Simulation summary

[PBEsol+DMFT] NbIrCuAl [F-43m]: maximum dynamically screened moment of a d shell in the paramagnetic state = 0.064 Bohr magnetons, largest instantaneous d-electron local moment = 1.707 Bohr magnetons, quasiparticle mass enhancement factor m*/m_b = 1.068
[PBEsol+DMFT] Hf4Zr2FeAs2 [Amm2], -3% uniaxial strain along [010]: maximum dynamically screened moment of a d shell in the paramagnetic state = 0.339 Bohr magnetons, largest instantaneous d-electron local moment = 1.779 Bohr magnetons, quasiparticle mass enhancement factor m*/m_b = 1.100
[PBEsol+DMFT] Au₃CuMn₂ [Cmmm], sheared by +1.2% between the [001] and [100] axes: maximum dynamically screened moment of a d shell in the paramagnetic state = 3.780 Bohr magnetons, largest instantaneous d-electron local moment = 3.874 Bohr magnetons
[PBEsol+DMFT] MnTiTe₄ [P-3m1]: maximum dynamically screened moment of a d shell in the paramagnetic state = 2.907 Bohr magnetons, largest instantaneous d-electron local moment = 3.175 Bohr magnetons
[PBEsol+DMFT] IrRuLaAsP [C222]: maximum dynamically screened moment of a d shell in the paramagnetic state = 0.026 Bohr magnetons, largest instantaneous d-electron local moment = 1.450 Bohr magnetons, quasiparticle mass enhancement factor m*/m_b = 1.034
[PBEsol+DMFT] PtTiS₂Se₂ [Pm]: maximum dynamically screened moment of a d shell in the paramagnetic state = 0.048 Bohr magnetons, largest instantaneous d-electron local moment = 1.471 Bohr magnetons
[PBEsol+DMFT] FeMoHf [Imma]: maximum dynamically screened moment of a d shell in the paramagnetic state = 0.402 Bohr magnetons, largest instantaneous d-electron local moment = 1.857 Bohr magnetons, quasiparticle mass enhancement factor m*/m_b = 1.351
[PBEsol+DMFT] Pt₂NbSSe₅ [P3m1]: maximum dynamically screened moment of a d shell in the paramagnetic state = 0.240 Bohr magnetons, largest instantaneous d-electron local moment = 1.719 Bohr magnetons, quasiparticle mass enhancement factor m*/m_b = 1.161
[PBEsol+DMFT] MoMnSc₂O₆ [R3]: maximum dynamically screened moment of a d shell in the paramagnetic state = 4.770 Bohr magnetons, largest instantaneous d-electron local moment = 4.795 Bohr magnetons
[PBEsol+DMFT] GaNiZr₂ [P4/mmm]: maximum dynamically screened moment of a d shell in the paramagnetic state = 0.119 Bohr magnetons, largest instantaneous d-electron local moment = 1.039 Bohr magnetons, quasiparticle mass enhancement factor m*/m_b = 1.126
[PBEsol+DMFT] Fe₇Si [I4/mmm]: maximum dynamically screened moment of a d shell in the paramagnetic state = 2.197 Bohr magnetons, largest instantaneous d-electron local moment = 2.516 Bohr magnetons
[PBEsol+DMFT] Cu₄MnS₅ [I-4]: maximum dynamically screened moment of a d shell in the paramagnetic state = 3.225 Bohr magnetons, largest instantaneous d-electron local moment = 3.536 Bohr magnetons